DFT results

Ga1 La3 O6 (Cmc2<sub>1</sub>) / Boltzmann equation in r2SCAN / coherence fraction κ<sub>C</sub>/(κ<sub>P</sub> + κ<sub>C</sub>) at 300 K from r2SCAN BTE calculations: 11.48 % / lattice thermal conductivity anisotropy ratio κ<sub>max</sub>/κ<sub>min</sub> at 300 K (BTE, r2SCAN): 1.65 / lowest directional κ<sub>L</sub> at 300 K (r2SCAN, phonon BTE): 2.54 W/(m·K) / average relative linewidth ⟨Γ/ω⟩ at 300 K from the r2SCAN phonon Boltzmann equation: 2.58 % / directionally averaged lattice contribution to the thermal conductivity at 300 K (DFT, r2SCAN): 3.23 W/(m·K)
In4 Mg7 Pr3(001) slab (C2/m) / r2SCAN+rVV10 / electron work function: 3.67 eV
Nd5Mg2 (C2/c) / r²SCAN / modulus of rigidity (G): 14 GPa / Young's modulus E: 38 GPa
TiGe2O6 (P42/mnm) / HSE06 / computed band gap E<sub>g</sub>: 3.31 eV
Hf1 N1 Ta2 (P4/nmm) / Eliashberg theory (on r2SCAN's linear response, with PBEsol's spin-orbit correction) / Sommerfeld constant from r2SCAN with any spin-orbit coupling correction included: 8.59 mJ/(mol K²) / superconducting transition temperature from anisotropic Eliashberg theory in r2SCAN, including any correction for spin-orbit coupling: 2.7 K / EPC constant λ: 0.60 / isotropic Migdal–Eliashberg critical temperature: 2.3 K / spread of the SC gap Δ(k) over the FS (r2SCAN, incl. any SOC correction): 63 % / r2SCAN London penetration depth λ<sub>L</sub> in the clean limit, including any SOC correction: 56 nm
Ga6 Mn5 (C2/m) / r²SCAN / modulus of rigidity (G): 48 GPa / Young's modulus E: 121 GPa
Al2SbP (I-42d), (110) surface / r²SCAN / specific surface energy: 0.79 J/m2
Bi1 Ga1 O6 Te1 (P312) / Slack's formula on r2SCAN's elastic constants / Slack-model lattice thermal conductivity κ<sub>L</sub> at 300 K: 7.7 W/(m·K)
Mg3HgO4 (Pmn21) / r²SCAN / E<sub>f</sub>: -2.20 eV per atom
Cu2 Hg1 Se4 Si1 (I-42m) / HSE06 / computed band gap E<sub>g</sub>: 0.95 eV
Ag2GeSeS2 (Cc), (11-1) surface / r²SCAN (remark: perhaps lowered by a distortion) / specific surface energy: 0.29 J/m2
Pt2In3 (P-3m1) / r²SCAN / signed spin polarisation of the current (majority +, minority −): 0.00 % / lowest plasma frequency ω<sub>p</sub> along any direction: 4.17 eV / maximum plasma frequency over all directions: 5.89 eV / resistivity × mean free path (ρλ): 18.6 10⁻¹⁶ Ω m² / minimum ρλ over the transport axes: 15.8 10⁻¹⁶ Ω m² / ρλ figure of merit along the least favorable axis: 29.1 10⁻¹⁶ Ω m²
H1 Nb4 O5 Rb1 (P4/mmm) / r²SCAN / V/N: 13.0 Å^3/atom
Cd5 S1 Te4 (R3m) / r2SCAN+rVV10 / mass per unit volume: 5.62 g/cm3 / signed distance to the hull of all other phases (positive above): 32 meV per atom / cohesive energy: 2.50 eV per atom
NaZnAs (P4/nmm) / AMSET (on r2SCAN's bands) / electron mobility in the photodiode: 119.3 cm² V⁻¹ s⁻¹ / μ<sub>p</sub> in the photodiode: 59.5 cm² V⁻¹ s⁻¹
Rh3 Te2 (Cmcm) / r²SCAN / mass per unit volume: 10.39 g/cm3 / signed distance to the hull of all other phases (positive above): 36 meV per atom / cohesive energy: 4.44 eV per atom / D(E<sub>F</sub>): 0.63 per eV per atom
Ga4 O8 Sn1 (C2/m) / TASK / computed E<sub>g</sub>^dir − E<sub>g</sub> (TASK): 0.02 eV
In4Sb2S9 (P-3c1) / r2SCAN+rVV10 / E<sub>f</sub>: -0.55 eV per atom
Cd2 Mg2 Se1 Te3 (C2) / r2SCAN+rVV10 / maximum acousto-optic figure of merit M<sub>2</sub> for longitudinal waves: 3.89 10⁻¹⁵ s³/kg / largest Brillouin scattering figure of merit n⁷p²/ρv: 26.8 10⁻⁹ m² s/kg / pressure derivative of the average refractive index (dn/dP): -0.54 10⁻³ per GPa / maximum stress-optic coefficient: 37.7 per TPa
Ba2 O4 V1 (P2<sub>1</sub>/c) / HSE06, on the structure from r2SCAN+U / electronic contribution to the dielectric constant: 3.70
Al1 Ca2 O6 Ta1 (P2<sub>1</sub>/c), temperature: 1300, phases: crystal / r²SCAN / AIMD crystal volume at 1300 K: 11.60 Å^3/atom
15R-zinc monosulfide (R3m) / r2SCAN+rVV10 / total magnetic moment per atom: 0.00 μ_B/atom
Cu2 Se3 Si1 Te1 Zn1 (Cm) / an independent-particle absorption spectrum (r2SCAN+rVV10, shifted to HSE06's gap) / computed optical absorption edge minus bandgap: 0.14 eV / birefringence Δn at 589 nm: 0.241 / real part of the complex refractive index at 589 nm: 3.24
Bi1 Ca1 O6 Sr1 Y1 (P2<sub>1</sub>) / r²SCAN / V/N: 14.3 Å^3/atom